Relaxed structures from a DFT study of the aqueous cleavage of the Si-N bond of Si(NHSiH3)2(OH)-NHSiH3 (a cluster model of silicon nitride) by water (helped by H3PO4); 3 further explicit waters

They can include metastable forms and fragments. Learned potentials proposed many of the starting structures.

An intermediate (24 H, 3 N, 9 O, 1 P and 4 Si atoms, singlet), relaxed in B3LYP-D4 in a continuum of water:
41
pbc="F F F"
O -0.535 0.295 1.139
Si 0.692 -0.702 0.577
N 1.885 -0.108 -0.54
Si 2.178 -0.773 -2.128
N 0.757 -2.298 1.216
Si -0.015 -3.727 0.623
N 1.822 -0.012 2.137
Si 0.987 0.125 3.736
O -2.788 2.747 -0.614
O -0.335 -1.295 -0.819
P -1.672 -0.929 -1.499
O -2.491 -0.113 -0.417
O -1.579 -0.244 -2.81
O -2.476 -2.28 -1.736
O -0.448 2.911 0.949
O 1.196 2.677 -1.232
O -1.045 2.47 -2.825
H -1.855 0.107 0.354
H -2.603 -2.829 -0.942
H 1.254 -0.229 -3.147
H 2.108 -2.254 -2.164
H 3.56 -0.364 -2.49
H 1.36 -2.473 2.017
H 0.419 -4.134 -0.736
H -1.498 -3.609 0.604
H 0.337 -4.817 1.569
H 2.162 0.924 1.879
H 0.082 -1.028 3.894
H 2.034 0.103 4.783
H 0.269 1.411 3.75
H 0.441 2.606 -1.868
H -3.664 3.159 -0.551
H 2.751 0.231 -0.119
H -1.698 2.746 -2.148
H -2.942 1.782 -0.588
H -0.431 1.298 1.134
H -1.321 3 0.507
H 0.198 2.962 0.2
H 1.42 1.745 -1.018
H -1.192 1.498 -2.89
H 2.676 -0.578 2.215
